## SiGe (space group F-43m) doped with Mn to 1.5×10²¹ cm⁻³ (6.25% substitution of Ge), chemically ordered alloy, periodic neutral impurities, r2SCAN lattice of the undoped host, spin-orbit coupling neglected
LAK on r²SCAN geometries results
remark: not checked against measurements; its carriers are neither clearly free nor bound; the valence band edge is ill-defined
calculated average majority-spin in-gap impurity band energy relative to the VBM: 0.35 eV
calculated in-gap impurity band minimum above the VBM (majority spin): 0.04 eV
calculated top of the spin-up (majority) in-gap impurity band, referenced to the valence band top: 0.86 eV
fractional occupation of the majority-spin impurity band in the band gap: 11 %
dopant (Mn) contribution to the spin-majority defect band in the gap: 27 %
degree of localisation of the majority-spin in-gap impurity band on the atoms neighbouring Mn: 26 %

## AlAs (F-43m) with Ge replacing 1.56% of the Al atoms (3.4×10²⁰ cm⁻³), neutral dopants in a periodic supercell, undoped r2SCAN lattice parameters, without SOC
TASK on r²SCAN geometries results
remark: not checked against measurements
calculated average majority-spin in-gap impurity band energy relative to the VBM: 1.99 eV
calculated in-gap impurity band minimum above the VBM (majority spin): 1.74 eV
calculated top of the spin-up (majority) in-gap impurity band, referenced to the valence band top: 2.06 eV
fractional occupation of the majority-spin impurity band in the band gap: 98 %
dopant (Ge) contribution to the spin-majority defect band in the gap: 31 %
degree of localisation of the majority-spin in-gap impurity band on the atoms neighbouring Ge: 47 %

## Re-doped In2O3 (Ia-3, 9.5×10²⁰ cm⁻³, 3.12% of In sites substituted), periodic supercell, dopant charge state q = 0, site next to 6 O, undoped r2SCAN cell parameters, site point group -3, SOC not included
TASK on r²SCAN geometries results
remark: not checked against measurements
calculated average majority-spin in-gap impurity band energy relative to the VBM: 1.37 eV
calculated in-gap impurity band minimum above the VBM (majority spin): 1.19 eV
calculated top of the spin-up (majority) in-gap impurity band, referenced to the valence band top: 1.46 eV
fractional occupation of the majority-spin impurity band in the band gap: 100 %
dopant (Re) contribution to the spin-majority defect band in the gap: 64 %
degree of localisation of the majority-spin in-gap impurity band on the atoms neighbouring Re: 20 %

## InGaZnO4 (R3m) with Re on 11.1% of the In sites (1.4×10²¹ cm⁻³), crystal with Ga and Zn in separate layers, periodic array of neutral dopants, at the undoped r2SCAN lattice, no spin-orbit coupling
HSE06 on r²SCAN geometries results
remark: not checked against measurements
calculated average majority-spin in-gap impurity band energy relative to the VBM: 1.05 eV
calculated in-gap impurity band minimum above the VBM (majority spin): 0.89 eV
calculated top of the spin-up (majority) in-gap impurity band, referenced to the valence band top: 1.14 eV
fractional occupation of the majority-spin impurity band in the band gap: 100 %
dopant (Re) contribution to the spin-majority defect band in the gap: 65 %
degree of localisation of the majority-spin in-gap impurity band on the atoms neighbouring Re: 19 %

## 2H-stacked WS2 (P63/mmc) in which fluorine substitutes for 2.08% of the sulfur atoms (impurity density 7.7×10²⁰ cm⁻³), bulk, supercell with neutral dopants, fixed undoped r2SCAN+rVV10 lattice, Wyckoff site symmetry m, spin-orbit coupling omitted
r²SCAN on r²SCAN+rVV10 geometries results
remark: not checked against measurements; another form is close in energy, and other methods may prefer it
calculated average majority-spin in-gap impurity band energy relative to the VBM: 0.30 eV
calculated in-gap impurity band minimum above the VBM (majority spin): 0.26 eV
calculated top of the spin-up (majority) in-gap impurity band, referenced to the valence band top: 0.32 eV
fractional occupation of the majority-spin impurity band in the band gap: 100 %
dopant (F) contribution to the spin-majority defect band in the gap: 6 %
degree of localisation of the majority-spin in-gap impurity band on the atoms neighbouring F: 62 %

## Fd-3m diamond containing 1.4×10²¹ cm⁻³ of substitutional Al (0.781% of all C sites), neutral dopants in a periodic supercell, undoped r2SCAN lattice parameters, without SOC
HSE06 on r²SCAN geometries results
remark: not checked against measurements; its carriers are neither clearly free nor bound; the valence band edge is ill-defined
calculated average majority-spin in-gap impurity band energy relative to the VBM: 0.07 eV
calculated in-gap impurity band minimum above the VBM (majority spin): -0.10 eV
calculated top of the spin-up (majority) in-gap impurity band, referenced to the valence band top: 0.35 eV
fractional occupation of the majority-spin impurity band in the band gap: 100 %
dopant (Al) contribution to the spin-majority defect band in the gap: 11 %
degree of localisation of the majority-spin in-gap impurity band on the atoms neighbouring Al: 28 %

## AlSb (F-43m) with Sn replacing 3.12% of the Al atoms (5.4×10²⁰ cm⁻³), ordered doping with neutral centers, lattice parameters constrained to undoped r2SCAN+rVV10 values, excluding spin-orbit coupling
TASK on r²SCAN geometries results
remark: not checked against measurements
calculated average majority-spin in-gap impurity band energy relative to the VBM: 1.63 eV
calculated in-gap impurity band minimum above the VBM (majority spin): 1.29 eV
calculated top of the spin-up (majority) in-gap impurity band, referenced to the valence band top: 1.73 eV
fractional occupation of the majority-spin impurity band in the band gap: 92 %
dopant (Sn) contribution to the spin-majority defect band in the gap: 21 %
degree of localisation of the majority-spin in-gap impurity band on the atoms neighbouring Sn: 54 %

## InAlP2:Sn (P-4m2, [Sn] = 3.4×10²⁰ cm⁻³, 3.12% of In sites), chemically ordered alloy, periodic neutral impurities, r2SCAN lattice of the undoped host, spin-orbit coupling neglected
LAK on r²SCAN geometries results
remark: not checked against measurements; its carriers are neither clearly free nor bound
calculated average majority-spin in-gap impurity band energy relative to the VBM: 2.22 eV
calculated in-gap impurity band minimum above the VBM (majority spin): 1.97 eV
calculated top of the spin-up (majority) in-gap impurity band, referenced to the valence band top: 2.34 eV
fractional occupation of the majority-spin impurity band in the band gap: 79 %
dopant (Sn) contribution to the spin-majority defect band in the gap: 28 %
degree of localisation of the majority-spin in-gap impurity band on the atoms neighbouring Sn: 39 %

## 2H-stacked WS2 (P63/mmc) in which chlorine substitutes for 1.56% of the sulfur atoms (impurity density 5.7×10²⁰ cm⁻³), bulk, supercell with neutral dopants, fixed undoped r2SCAN+rVV10 lattice, Wyckoff site symmetry m, spin-orbit coupling omitted
r²SCAN on r²SCAN+rVV10 geometries results
remark: not checked against measurements; another form is close in energy, and other methods may prefer it
calculated average majority-spin in-gap impurity band energy relative to the VBM: 0.76 eV
calculated in-gap impurity band minimum above the VBM (majority spin): 0.71 eV
calculated top of the spin-up (majority) in-gap impurity band, referenced to the valence band top: 0.79 eV
fractional occupation of the majority-spin impurity band in the band gap: 100 %
dopant (Cl) contribution to the spin-majority defect band in the gap: 11 %
degree of localisation of the majority-spin in-gap impurity band on the atoms neighbouring Cl: 59 %

## 2H-stacked MoTe2 (P63/mmc) in which bromine substitutes for 1% of the tellurium atoms (impurity density 2.6×10²⁰ cm⁻³), bulk, supercell with neutral dopants, fixed undoped r2SCAN+rVV10 lattice, Wyckoff site symmetry m, spin-orbit coupling omitted
LAK on r²SCAN+rVV10 geometries results
remark: not checked against measurements; another form is close in energy, and other methods may prefer it
calculated average majority-spin in-gap impurity band energy relative to the VBM: 0.53 eV
calculated in-gap impurity band minimum above the VBM (majority spin): 0.50 eV
calculated top of the spin-up (majority) in-gap impurity band, referenced to the valence band top: 0.53 eV
fractional occupation of the majority-spin impurity band in the band gap: 100 %
dopant (Br) contribution to the spin-majority defect band in the gap: 3 %
degree of localisation of the majority-spin in-gap impurity band on the atoms neighbouring Br: 55 %

## Ga-doped cubic ZnS (F-43m) with 1.56% of the Zn sites substituted (4.0×10²⁰ cm⁻³), neutral dopants in a periodic supercell, undoped r2SCAN lattice parameters, without SOC
r²SCAN results
remark: not checked against measurements
calculated average majority-spin in-gap impurity band energy relative to the VBM: 2.56 eV
calculated in-gap impurity band minimum above the VBM (majority spin): 2.33 eV
calculated top of the spin-up (majority) in-gap impurity band, referenced to the valence band top: 2.60 eV
fractional occupation of the majority-spin impurity band in the band gap: 97 %
dopant (Ga) contribution to the spin-majority defect band in the gap: 38 %
degree of localisation of the majority-spin in-gap impurity band on the atoms neighbouring Ga: 44 %

## F-43m 3C-SiC with Mn impurities filling 3.12% of the Si sites (N_Mn = 1.5×10²¹ cm⁻³), neutral dopants in a periodic supercell, undoped r2SCAN lattice parameters, without SOC
LAK on r²SCAN geometries results
remark: not checked against measurements
calculated average majority-spin in-gap impurity band energy relative to the VBM: 1.59 eV
calculated in-gap impurity band minimum above the VBM (majority spin): 1.39 eV
calculated top of the spin-up (majority) in-gap impurity band, referenced to the valence band top: 1.73 eV
fractional occupation of the majority-spin impurity band in the band gap: 33 %
dopant (Mn) contribution to the spin-majority defect band in the gap: 48 %
degree of localisation of the majority-spin in-gap impurity band on the atoms neighbouring Mn: 26 %

## InGaZnO4:Se (R3m, 11.1% substitution on the Ga site, [Se] = 1.4×10²¹ cm⁻³), ordered uncharged dopants of point symmetry m, crystal with separate gallium and zinc layers, r2SCAN-optimized lattice of the undoped material, spin-orbit effects ignored
r²SCAN results
remark: not checked against measurements; another form is close in energy, and other methods may prefer it
calculated average majority-spin in-gap impurity band energy relative to the VBM: 0.87 eV
calculated in-gap impurity band minimum above the VBM (majority spin): 0.82 eV
calculated top of the spin-up (majority) in-gap impurity band, referenced to the valence band top: 0.90 eV
fractional occupation of the majority-spin impurity band in the band gap: 100 %
dopant (Se) contribution to the spin-majority defect band in the gap: 43 %
degree of localisation of the majority-spin in-gap impurity band on the atoms neighbouring Se: 37 %